{"compound": "rhombohedral YOF", "space_group": "R-3m", "system": "interstitial C", "method": "r2SCAN", "remark": "this charge state isn't settled", "Bader charge of the C atom in charge state -1 [e]": -0.64, "Bader charge of the C atom in charge state -2 [e]": -1.13, "Bader charge of the C atom in charge state -4 [e]": -2.06}
{"compound": "GaAlSb2", "space_group": "P-4m2", "system": "C on Ga's site, an ordered alloy", "method": "r2SCAN+rVV10", "Bader charge of the C atom in charge state 0 [e]": -1.01, "Bader charge of the C atom in charge state -1 [e]": -0.91}
{"compound": "substitutional C on the N site in an a-HfO₂/a-SiO₂ stack between TiN(001) electrodes with an excess of 1.7 O per nm²", "system": "in the electrode's outer plane at interface 1 (with the amorphous HfO2), at a site bonded to 5 Ti, 8.6×10¹³ per cm²", "method": "PBEsol", "remark": "one site in one model", "atoms-in-molecules (AIM) net charge on the carbon atom [e]": -1.62}